Computed values

amorphous InGaZnO4, Ga atom (bonded to 4 O; 3.28 Å from the defect) at interstitial H (charge -1; as H on metal; nearest metals Ga at 1.6 Å, Zn at 2.9 Å, Ga at 3.2 Å, In at 3.2 Å and Ga at 3.3 Å) by LAK on r2SCAN geometries (remark: such values missed their lab check; a learned potential made the glass; usually not the lowest form at this charge) => ⁷¹Ga NMR quadrupolar coupling parameter C_Q 22.0 MHz